Simulation summary

Task: estimate the r²SCAN+rVV10 result for a film of bcc tantalum (100) on X₁-La₂SiO₅ (100) (remark: this method failed a lab check: work of separation).
Answer: separation work 1.67 J m⁻²